We ran ωB97X-D3(BJ) on gaseous InMe2(OSiH3)⁻ (doublet, anion of: dimethyl(siloxo)indium) and found that its net Hirshfeld charge on the In atom is 0.22 e, its net Hirshfeld charge of each methyl (CH3) ligand is -0.32 e, its Hirshfeld charge on the siloxo ligand is -0.58 e, its Hirshfeld spin on In is 0.72, its Hirshfeld spin population ρ_spin of each coordinated methyl group is 0.11 and its Hirshfeld spin population on the siloxo ligand is 0.06.

When an isolated Ar⁰–Sr⁰ atom pair (lowest-energy spin-unrestricted solution found) is calculated with scalar-relativistic PBE0 (remark: unlike r2SCAN's), the net number of unpaired spins at a separation of 1.1 Å is 2.

When an N atom (bonded to 2 C and Ta; one of 5 alike) of intact adsorbed Ta(NMe2)5 on (2×2)-O/Ru(0001) (0.25 ML, hcp hollow) (surface coverage 0.99 nm⁻²) is calculated with r²SCAN ΔSCF on r²SCAN+rVV10 geometries (remark: its lab check passed, but had no case like this; the hole is probably overscreened in this small cell), the N 1s binding energy (referenced to the Fermi level, calibrated to one measured line) is 397.83 eV.

We ran r²SCAN+rVV10 on polar orthorhombic (Pca21) HfO2 with La on 12.5% of the cation sites and Ta on 12.5% of the cation sites (stress-free, one quasi-random Hf24La4Ta4O64 cell) (remark: the polar phase is strongly distorted) and found that its volume/cation is 34.97 Å3 and its average anion off-centring along the polar direction, relative to the fluorite sites is 0.179 angstrom.